Calculated properties

Compound  Symmetry  Case  Method  Remark  Quadrupole coupling eQVzz/h of ⁶⁷Zn [MHz]  Net spin on the atom (in its Voronoi cell) [electrons]
ZnO  -  nitrogen substituting for oxygen adjacent to a zinc vacancy, charge +1, spin 1, about C1 symmetry, nucleus: Zn with 3 O at 1.93 to 1.96 Å and 1 N at 2.19 Å, 2.19 Å from the atom with the most spin  r2SCAN on HSE06 geometries  -  27.4  0.055
monoclinic InGaZnO4  P2/m  zinc-on-indium antisite defect, Ga and Zn ordered in rows, charge +1, spin 1, on the In site with 6 O at a mean 2.19 Å, about Cs symmetry, nucleus: Zn with 4 O at 1.95 to 2.06 Å, 2.06 Å from the atom with the most spin, mean of 2 alike  r2SCAN on HSE06 geometries  -  17.9  0.040
Si  -  substitutional zinc adjacent to substitutional zinc, charge +1, spin 1/2, about C2h symmetry, nucleus: Zn with 3 Si at 2.37 to 2.41 Å and 1 Zn at 2.77 Å, part of the defect, 2.37 Å from the atom with the most spin, mean of 2 alike  DD-PBE0 on HSE06 geometries  probably depends on the cell's size; sensitive to the k-mesh  48.0  0.050